First-principles data

Within ωB97X-D3(BJ), the product complex of the gas-phase protolysis ScCp2Cl + HI → ScCpClI + CpH (singlet) is found to have a hydrogen–carbon distance for the bond that the reaction forms of 1.10 Å and a H–C Mayer BO (bond made in the reaction) of 0.90. An O vacancy with added 2 H (charge +2; 0.9 Å into the amorphous Al2O3 from the interface at the Ga face (0001) of GaN; nearest its centre are H at 1.0 Å, H at 1.8 Å and Al at 1.8 Å) in a stack of Al<sub>2</sub>O<sub>3</sub>/GaN(0001) stack was studied in PBEsol on HSE06 geometries (remark: atoms' shifts narrowly missed their lab check; one small model of the interface; the glass has partly ordered), where its defect-induced initial-state O 1s core-level shift for one atom 4.5 Å from the defect center equals 0.62 eV. polar Pca2₁ ZrO<sub>2</sub> containing Er on 6.25% of cation sites together with compensating O-site vacancies on 1.56% of O sites ((001) film at -2% biaxial strain, one quasi-random Zr30Er2O63 cell, uniform polarization reversal with oxygen crossing the cation planes, through Pbcm) was studied in HSE06 on r2SCAN+rVV10 geometries (remark: not checked against measurements), where its switching barrier E<sub>b</sub> equals 149.2 meV per formula unit. Within hybrid DFT (HSE06), the Nb<sub>Mg</sub> defect in MgZn<sub>7</sub>Se<sub>8</sub> (space group F-43m) (an ordered alloy) (remark: a charge may not be stable) is found to have a most positive thermodynamically stable charge state of 3 e. gaseous Rh(PF3)3 (name: tris(trifluorophosphine)rhodium) was studied in G0W0@ωB97X-D3(BJ)//ωB97X-D3(BJ) (remark: not checked against measurements), where its electron binding energy of occupied level 7, numbered downward from the highest with degenerate levels taken together equals 10.9 eV, its electron binding energy of occupied level 8, numbered downward from the highest with degenerate levels taken together equals 13.0 eV, its electron binding energy of occupied level 9, numbered downward from the highest with degenerate levels taken together equals 13.2 eV, its electron binding energy of occupied level 10, numbered downward from the highest with degenerate levels taken together equals 13.6 eV, its electron binding energy of occupied level 11, numbered downward from the highest with degenerate levels taken together equals 14.3 eV and its electron binding energy of occupied level 12, numbered downward from the highest with degenerate levels taken together equals 16.0 eV. A surface Ga atom (bonded to 3 O, and to N of the adsorbate; 0.1 Å below the adsorbate-free surface's top heavy atom) beside intact adsorbed aniline on bare β-Ga<sub>2</sub>O<sub>3</sub> (010) surface (coverage 0.73 per nm²) was studied in PBEsol ΔSCF on r2SCAN+rVV10 geometries (remark: its lab check passed, but had no case like this; the surface is metastable, as it has a lower form), where its Ga 2p3/2 BE shift from the substrate signal equals -0.08 eV. An In atom (bonded to 5 O; 3.35 Å from the defect) at interstitial H (charge +1; as a hydroxyl; nearest metals In at 2.5 Å, In at 2.7 Å, In at 2.9 Å, In at 3.2 Å and In at 3.3 Å) in a-In-Ga-O (cation ratio In:Ga = 3:1) was studied in HSE06 on r2SCAN geometries (remark: such values missed their lab check, which had only other elements; a learned potential made the glass), where its indium-115 quadrupolar coupling C_Q equals 225 MHz. The Ta<sub>Al</sub> defect in wurtzite AlN (space group P6<sub>3</sub>mc) (charge 0, spin 1, about C3v symmetry, nucleus: Al with 4 N at 1.86 to 1.90 Å, 3.19 Å from the atom with the most spin, mean of 6 alike) was studied in PBEsol on HSE06 geometries, where its quadrupole coupling constant C<sub>Q</sub>(²⁷Al) equals -1.96 MHz and its atomic spin population (Voronoi partitioning) equals 0.018 electrons. Si–O bond cleavage in Si(OSiH<sub>3</sub>)<sub>2</sub>F-OSiH<sub>3</sub> (a cluster model of SiO<sub>2</sub>) by H<sub>2</sub>SO<sub>4</sub> in aqueous solution (3 further explicit waters, etchant at 1 mol/L, its parts already together, associative path) was studied in ωB97M-V/C-PCM//B3LYP-D4 (remark: this method missed its lab check; the change with temperature is unreliable), where its base-10 logarithm of the per-bond Eyring rate in s⁻¹ at 80 °C and a pre-associated etchant concentration of 1 mol L⁻¹ equals 0.9 and its base-10 logarithm of the per-bond Eyring rate in s⁻¹ at 160 °C and a pre-associated etchant concentration of 1 mol L⁻¹ equals 1.1. an O vacancy near the interface of SiO<sub>2</sub> on Si<sub>0.75</sub>Ge<sub>0.25</sub>(110) at the in-plane lattice constant of Si (5.1 Å into the amorphous SiO2 from interface 1, at a site bonded to 2 Si) was studied in HISS (remark: one site in one model; one charge is only metastable; its rebonding leaves an atom further out short of a bond; the defect moves or rebonds away from this site; not converged with the cell's size; the same calculation in HSE06 missed its lab check), where its defect transition level (+2/0) above E<sub>V</sub> of Si<sub>0.75</sub>Ge<sub>0.25</sub> equals -0.48 eV. interstitial In in amorphous LaAlO<sub>3</sub> (charge 0, mean over cells' lowest sites) was studied in PBEsol on r2SCAN geometries (remark: not checked against measurements; a learned potential made the glass; charge or spin leaves the guest in some cells), where its heat of solution relative to bulk In equals 2.30 eV and its solution energy referenced to the isolated In atom equals -0.43 eV. Within r2SCAN ΔSCF on r2SCAN+rVV10 geometries, a Cl atom (bonded to In of the surface; accepting an H bond from O) of reacted HCl (split into Cl (on In) and H (on O)) on (111) facet of In<sub>2</sub>O<sub>3</sub> in the bixbyite structure, hydroxylated to 3.4 bridging OH per nm² (coverage 0.56 per nm²) (remark: not checked against measurements; other products may be lower) is found to have a Cl 2p3/2 BE shift (reference: Cl attached to H in HCl vapor) of -4.53 eV, an initial-state component of the Cl 2p3/2 binding energy shift with respect to Cl bound to H in gaseous HCl of -1.68 eV and an electronic relaxation part of the chlorine 2p3/2 XPS shift, referenced to Cl attached to H in HCl vapour of -2.85 eV. Within harmonic transition-state theory on RPBE//rev-vdW-DF2, the reaction Al(hfac)I2* → AlI2* + hfac* on Al/Cu-terminated θ-CuAl2(101) (hfac: hexafluoroacetylacetonate) (remark: DFT didn't follow the whole path) is found to have a log10 of the reactive sticking probability at 300 °C of -11.8. The recoil ejection of Ti from the surface of initially adsorbate-free TiN(100) slab with O added at an areal density of 8.4 nm⁻² (kick along the outward normal to the Ti atom, which has 1 Ti-N and 4 Ti-O bonds to the surface and lies 0.25 Å below the highest atom, 0.71 nm² cell at 0 K) was studied in r2SCAN molecular dynamics (remark: not checked against measurements; the free atom's calculated spin isn't the real one's; from the kinematics of one elastic head-on hit from behind, so not a sputtering threshold), where its He ion energy at which the maximum energy transfer equals the threshold recoil energy equals 67.0 eV, its Ne ion energy at which the maximum energy transfer equals the threshold recoil energy equals 22.9 eV, its Ar ion energy at which the maximum energy transfer equals the threshold recoil energy equals 19.3 eV, its Kr ion energy at which the maximum energy transfer equals the threshold recoil energy equals 20.6 eV, its Xe ion energy at which the maximum energy transfer equals the threshold recoil energy equals 24.4 eV and its critical electron-beam energy for recoil ejection equals 318 keV. The Hg<sub>Si</sub> defect in quartz (SiO<sub>2</sub>) (space group P3<sub>2</sub>21) (charge +1, spin 3/2, about C1 symmetry, nucleus: Si with 4 O at 1.59 to 1.69 Å, 3.96 Å from the atom with the most spin) was studied in hybrid DFT (HSE06) (remark: a lower, rearranged state exists; the ground state is unsure; the isotropic part lacks core polarization), where its isotropic HFCC of ²⁹Si equals 9.54 MHz and its anisotropic ²⁹Si hyperfine constant b (A∥ = a + 2b) equals -0.29 MHz. Within r2SCAN ΔSCF on r2SCAN+rVV10 geometries, a P atom (bonded to 3 H, and to Hf of the surface) of intact adsorbed PH3 on hydroxylated monoclinic HfO2(001), with 7.6 bridging OH per nm² (coverage 0.95 per nm²) (remark: its lab check passed, but had no case like this) is found to have a BE(P 2p3/2) relative to E<sub>vac</sub> of the surface prior to adsorption (single-line experimental calibration) of 136.57 eV. P on Bi's site in rhombohedral Bi2Se3 (space group R-3m) (in the growth that favours it most, with chemical potentials relative to the elements of 0 eV for P and -0.78 eV for Bi) was studied in r2SCAN+rVV10 with HSE06 band edges (remark: not checked against measurements), where its formation energy (charge +2, Fermi level at VBM) equals 0.68 eV, its formation energy (charge 0, Fermi level at VBM) equals 0.52 eV and its defect formation energy at mid-gap equals 0.52 eV. Within HSE06 ΔSCF, an O atom (bonded to 1 C at 1.45 Å and 1 Al at 1.76 Å with an angle of 138°; 2.4 Å from the defect's centre; 0.6 Å into the amorphous Al2O3 from the interface at the C face (000-1) of 4H-SiC) at an O vacancy (charge 0; 1.8 Å into the amorphous Al2O3 from the interface at the C face (000-1) of 4H-SiC) in a stack of Al<sub>2</sub>O<sub>3</sub> layer on the 4H-SiC(0001) surface (remark: atoms' shifts narrowly missed their lab check; one small model of the interface) is found to have an O 1s binding energy shift relative to the average inside the defect-free amorphous Al<sub>2</sub>O<sub>3</sub> of -0.29 eV. COOH on O/Ru(10-15) at an O precoverage of 8.9 atoms/nm² (1.35 nm² cell) was studied in optB88-vdW//rev-vdW-DF2 (remark: the same calculation in rev-vdW-DF2 missed its lab check on clean surfaces; the search may have missed a lower arrangement of the layer), where its formation energy E<sub>f</sub> with respect to gaseous H<sub>2</sub>O, CH<sub>4</sub> and H<sub>2</sub> equals 1.40 eV and its E<sub>ads</sub> − E<sub>ads</sub>(clean surface), positive if weaker equals 0.70 eV. The ligand transfer F* + SiBr4 → Br* + SiFBr3, which hands Br to a top Zn atom (originally bonded to 5 F) on ZnF<sub>2</sub> surface with (110) orientation (1.65 nm² cell) was studied in transition-state theory on HSE06-D3(BJ)//r2SCAN+rVV10 (remark: r2SCAN+rVV10 missed its lab check on barriers), where its base-10 logarithm of the forward rate per unoccupied site in s⁻¹, from the gas at 1 Torr, 150 °C equals 2.2, its base-10 logarithm of the forward rate per unoccupied site in s⁻¹, from the gas at 1 Torr, 250 °C equals 1.9, its base-10 logarithm of the forward rate per unoccupied site in s⁻¹, from the gas at 1 Torr, 350 °C equals 1.7, its log10 of the surface reaction rate constant in s⁻¹ at 150 °C, from the adsorbed state equals 4.2, its log10 of the surface reaction rate constant in s⁻¹ at 250 °C, from the adsorbed state equals 5.7 and its log10 of the surface reaction rate constant in s⁻¹ at 350 °C, from the adsorbed state equals 6.8. Zn<sub>2</sub>SnO<sub>4</sub> (P<sub>4122</sub>) with Mo/(Mo+Sn) = 6.25% (7.7×10²⁰ cm⁻³) (periodic array of neutral dopants, at the undoped r2SCAN lattice, no spin-orbit coupling) was studied in DFT (r2SCAN) (remark: not checked against measurements), where its mean energy of the minority-spin Mo d level in the conduction band above the valence band edge equals 3.98 eV, its minimum energy of the minority-spin Mo d band within the conduction band, measured from the valence-band edge equals 3.54 eV, its upper edge of the minority-spin Mo d resonance in the conduction band relative to the VBM equals 4.50 eV, its occupancy of the minority-spin Mo d level in the conduction band equals 0.0 % and its percentage of the minority-spin Mo d level in the conduction band residing on the Mo atom equals 67 %. Within RPBE on r2SCAN geometries, Ta migration by the vacancy mechanism in Ti2CN (space group I41/amd) (an ordered alloy, on Ti's site, paired with a vacancy of Ti) (remark: not checked against measurements) is found to have a binding energy of the solute–vacancy pair (positive values mean binding) of 0.24 eV. the reaction SiH<sub>2</sub>I<sub>2</sub>* → SiHI<sub>2</sub>* + H* on Si-terminated MnP-type RhSi(011) (axes b < a < c) precovered with 8.8 Cl per nm² (1.58 nm² cell) was studied in RPBE//rev-vdW-DF2 (remark: not checked against measurements), where its reaction energy for separately adsorbed reactants and products equals -0.81 eV. The metal atom (of those within 4 Å) whose 1s level changes most at interstitial H (charge +1) in amorphous InGaZnO<sub>4</sub> with a low mass density of 5.53 g cm⁻³ was studied in DFT (r2SCAN) (remark: such values missed their lab check; a learned potential made the glass; some sites include a lasting rearrangement of the glass), where its ⁷¹Ga QCC magnitude (C_Q), avg. of 12 sites where the metal is Ga equals 18.5 MHz, its lowest absolute value of e²qQ/h (C_Q) for ⁷¹Ga among 12 such sites occupied by gallium equals 8.9 MHz, its ⁷¹Ga nuclear quadrupole coupling constant C_Q (largest absolute value, 12 sites with Ga in that position) equals 29.0 MHz, its 1σ scatter in the magnitude of C_Q(⁷¹Ga) over 12 sites occupied by Ga equals 5.1 MHz, its mean absolute value of the quadrupole coupling C_Q of ⁷¹Ga at the 9 sites bonded to 4 O atoms equals 17.5 MHz and its mean absolute value of the quadrupole coupling C_Q of ⁷¹Ga at the 3 sites bonded to 5 O atoms equals 21.5 MHz. Rh(Me-amd)(CO)2 adsorbed on Rh(111) precovered with 1.9 Me-amd per nm² (1.57 nm² cell, Me-amd: N,N'-dimethylacetamidinate) was studied in rev-vdW-DF2, where its longest intra-adsorbate Rh-C bond length equals 1.98 Å and its longest intra-adsorbate C-O bond length equals 1.23 Å. An O atom (in C2CoO2; bonded to C; one of 2 alike) of the adsorbed product of the step O-H* + CoCp(CO)2 → O-Co(CO)2* + CpH on hydroxylated (0001) surface of α-Al<sub>2</sub>O<sub>3</sub> with a bridging OH density of 15.3 nm⁻² (coverage 0.73 per nm²) was studied in PBEsol ΔSCF on r2SCAN+rVV10 geometries (remark: its lab check passed, but had no case like this; the product may have lower forms; less sure, as electrons probably drifted into a level that the hole pulls down), where its BE(O 1s) relative to E<sub>vac</sub> of the surface prior to adsorption (single-line experimental calibration) equals 537.69 eV and its O 1s BE shift from the substrate signal equals 3.35 eV. the surface reaction MoF<sub>6</sub>_ads → MoF<sub>5</sub>_ads + F_ads on Mo(110) with 10.7 × 10¹⁴ cm⁻² of preadsorbed O (1.12 nm² cell) was studied in rev-vdW-DF2 (remark: this method missed its lab check on clean surfaces' barriers; the layer has a lower arrangement that the search missed; the layer rearranges into a higher form than its reference, and a lower one may exist; the clean surface's value is doubtful), where its transition-state energy relative to that on the clean surface, both referenced to the gas phase equals 0.90 eV. the first intermediate in the aqueous cleavage of the Si-H bond of Si(SiH3)3-H (a cluster model of silicon) by OH⁻ (2 further explicit waters, etchant at 1 mol/L, associative path; at this point: adduct) was studied in B3LYP-D4/C-PCM, where its length of the Si–H bond to the leaving group equals 1.498 Å, its silicon–oxygen distance in the new bond equals 1.847 Å and its bond angle between the newly attached and departing groups equals 92 degrees. Within r2SCAN on r2SCAN+rVV10 geometries, a free-standing (10-10) film of 6 cation layers cut from wurtzite (P63mc) GaN (2×1 cell, bare, doped with 1 Al for Ga per 33 Å² cell, dopants in the outermost cation layer) (remark: not checked against measurements) is found to have a solution energy (taking up wurtzite AlN and giving off wurtzite GaN) of -0.064 eV per Al and a doping-induced change in the vacuum level difference (dopant-side surface minus opposite surface) of -0.09 eV. Within ωB97M-V/SMD//B3LYP-D4, the intermediate of the Hf(OH)F<sub>2</sub>-OHf(OH)<sub>3</sub> + F⁻ reaction (Hf–O cleavage, aqueous, HfO<sub>2</sub> cluster model) (3 further explicit waters, etchant at 1 mol/L, a path on which the metal first binds the new group; at this point: with the bond whole and a new group other than water on the metal) is found to have a Wiberg bond index of the Hf–O bond to the leaving group of 0.46, an intrinsic atomic orbital (IAO) charge on the Hf center of 1.81 e and an intrinsic atomic orbital (IAO) charge of the departing oxygen of -0.83 e. Within HSE06 ΔSCF on r2SCAN geometries, an In atom (with a share of the trapped electrons; neighbours O at 2.16, 2.21, 2.24 and 2.25 Å; nearest metal Zn at 2.88 Å; 3.12 Å from the defect) at interstitial H (charge -1; as a hydroxyl; nearest metals Zn at 2.4 Å, Zn at 2.4 Å, In at 2.6 Å, In at 2.7 Å and Zn at 2.7 Å) in amorphous In-Zn oxide (In:Zn = 1:2) (remark: not checked against measurements; a learned potential made the glass; it may ionize in a larger cell; metals trap two of the electrons, and in HSE06 such forms are almost never as stable as charge +1; includes a lasting rearrangement of the glass; without the cell's charged background, about 0.2 eV higher per unit of positive charge) is found to have an In 3d chemical shift in binding energy, referenced to the average of all In sites in the defect-free film of -1.01 eV. Within DFT (r2SCAN), an In atom (bonded to 6 O; 2.74 Å from the defect) at interstitial H (charge +1; as a hydroxyl; nearest metals Zn at 2.3 Å, Zn at 2.4 Å, In at 2.5 Å, In at 2.7 Å and Zn at 2.9 Å) in amorphous In-Zn oxide (In:Zn = 1:5) (remark: not checked against measurements; a learned potential made the glass; without the cell's charged background, about 0.2 eV higher per unit of positive charge; with the core hole its sign may differ) is found to have an In 1s binding energy shift in the initial-state approximation, relative to the In mean in the pristine film of 0.33 eV and an initial-state chemical shift of the In 1s XPS binding energy from the same atom's defect-free value of 0.10 eV.